r2SCAN+rVV10 run on monoclinic In2MnBiS6 (space group P21/m), T/K = 300 finished: third-order anharmonic force in classically sampled thermal configurations as a percent of the harmonic force = 19, 4ph percentage of the scattering rate of heat-carrying modes = 9, percentage contribution of tunneling to thermal conductivity = 16